crystal; symmetry; experimental value; functional; remark; formation energy [eV per atom]
scandium yttrium aluminum nitride Sc2YAlN4; Cmm2; -; r2SCAN; -; -1.81
Zr5TeS3; Cm; -; LDA; doubtful: it includes the strain energy of another functional's geometry; -1.38
Pb2RuBiO6; Fm-3m; -; MACE-MPA-0 (machine-learned potential); -; -1.07
Cu2CrSe4; P-42m; -; r2SCAN+rVV10; -; -0.28
iridium platinum silver oxide IrPt2AgO6; R3; -; vdW-DF-cx; doubtful: it includes the strain energy of another functional's geometry; -0.52
Zn4NiAgGa2; P4/mmm; -; r2SCAN; -; 0.04
Rb2AuBi intermetallic; Cmcm; -; PET-OMat-S (machine-learned potential); -; -0.42
β-ZnCePO; -; -; BEEF-vdW; doubtful: it includes the strain energy of another functional's geometry; -1.84
Sr2ZnGa intermetallic; R3m; -; MS-B86bl; doubtful: it includes the strain energy of another functional's geometry; -0.30
Mg4S2SeTe; P-4m2; -; revTPSS; -; -1.26
PtNa2C6N6; P-31m; -; LDA; doubtful: it includes the strain energy of another functional's geometry; 0.09
Ba2PtCu; P21/m; -; HSE06; -; -0.48
TiV4Cr; F-43m; -; PET-OMat-S (machine-learned potential); -; 0.14
Pt5Cd intermetallic; Cmmm; -; LAK; -; -0.18
Hg2KPSe4; I222; -; WC; doubtful: it includes the strain energy of another functional's geometry; -0.33
rubidium strontium chloride RbSrCl3; R-3; -; PET-OMat-S (machine-learned potential); -; -2.45
copper mercury gallium telluride CuHg2GaTe4; I-4; -; HSE06; -; -0.35
Sr5Cd; P4/mmm; -; r2SCAN+D3(BJ)-ATM; -; -0.11
ordered PbHf0.25Zr0.75S3; Pm; -; LDA; doubtful: it includes the strain energy of another functional's geometry; -1.34
ordered Ca0.5Ba0.5TiO3; P4mm; -; r2SCAN+rVV10; -; -3.47
Sc3Ag2Cu intermetallic; P-3m1; -; MACE-MPA-0 (machine-learned potential); -; -0.26
Ta2W6NbMo intermetallic; Amm2; -; r2SCAN+rVV10; -; -0.07
BaCa2Hg4; Immm; -; AM05; doubtful: it includes the strain energy of another functional's geometry; -0.51
Sn4TaS6Se4; P3m1; -; HSE06; doubtful: it includes the strain energy of another functional's geometry; -0.48
C20H28I2O4; P21/c; -; r2SCAN+D3(BJ); -; -0.25
yttrium platinum germanide YPt2Ge2; P4/nmm; -; PBEsol; -; -0.91
MoSn3S8; P3m1; -; HSE06; doubtful: it includes the strain energy of another functional's geometry; -0.36
ordered In0.6Ga0.4Sb0.8As0.2; I-4m2; -; HSE06; doubtful: it includes the strain energy of another functional's geometry; -0.25
Ag2GeS2Te; Cmc21; -; PBEsol; -; -0.15
CdI2-type SiS2; -; SiS2 (Ibam): formation enthalpy -250.6 kJ/mol (298 K); r2SCAN+D3(BJ); -; -0.72
PbBaSeTe; R3m; -; r2SCAN; -; -1.40
hafnium tantalum molybdenum germanide Hf2TaMoGe2; Pmc21; -; r2SCAN; -; -0.67